| compound | symmetry | system | functional | result |
|---|---|---|---|---|
| AgZrO(AsO4) | C2/c | (11-1) surface, ending in Ag over O, from the bulk band edges | HSE06 | ionization potential (IP) 8.0 eV |
| BaSr4Au2O8 | I4/mmm, #139 | vanadium at the strontium position | r2SCAN with HSE06 band edges | N_unpaired (q = +3) 0.00; N_unpaired (q = +1) 0.00; N_unpaired (q = 0) 1; N_unpaired (q = -1) 0.00; N_unpaired (q = -3) 0.00 |